r²SCAN+rVV10 gives SnHgAg2Te2S2 in C2 a vibrational contribution to the free energy at 50 K of 21 meV atom⁻¹, a vibrational contribution to the free energy at 100 K of 12 meV atom⁻¹, a vibrational contribution to the free energy at 200 K of -19 meV atom⁻¹, a vibrational contribution to the free energy at 298 K of -61 meV atom⁻¹, a vibrational contribution to the free energy at 600 K of -234 meV atom⁻¹ and a vibrational contribution to the free energy at 1000 K of -523 meV atom⁻¹.